formula & symmetry & functional & ΔE$_f$ [eV/atom] \\
\hline
Fe2TiS4 & C2/m & r²SCAN & -0.90 \\
MgIr$_2$Ga$_4$ & P4/mmm & r²SCAN & -0.41 \\
BaCu$_6$S$_4$ & I4/mmm & r²SCAN & -0.57 \\
TlBiF$_6$ & R$\bar{3}$m & r²SCAN & -2.08 \\